{"compound": "tungsten titanium vanadium oxide (W₂TiVO₈)", "space_group": "Pmm2, No. 25", "system": "neutral missing O atom (Va_O) (next to 1 V and 2 W), 24 atoms/cell", "method": "WC", "mean density of states in a window of roughly ±0.4 eV centred on E_F [states/eV per atom]": 0.495, "spin polarisation in the vicinity of the Fermi level [%]": 27.46, "total magnetization of the cell [μB]": 4.951, "maximum site-projected spin moment [μB]": 1.513}
{"compound": "BaAlAsPO₈", "space_group": "P3m1, No. 156", "method": "HISS+SOC", "mean density of states in a window of roughly ±0.4 eV centred on E_F [states/eV per atom]": 0.431}
{"compound": "gold silver indium antimonide (Au₂AgInSb)", "space_group": "P3m1, No. 156", "system": "neutral Ag-on-Sb antisite defect (Ag_Sb), 30 atoms/cell", "method": "OFR2", "mean density of states in a window of roughly ±0.4 eV centred on E_F [states/eV per atom]": 0.352}
{"compound": "ScRuNiSi2", "space_group": "I-4m2", "system": "neutral Ru vacancy, 25-atom cell", "method": "r2SCAN+rVV10", "mean density of states in a window of roughly ±0.4 eV centred on E_F [states/eV per atom]": 0.439}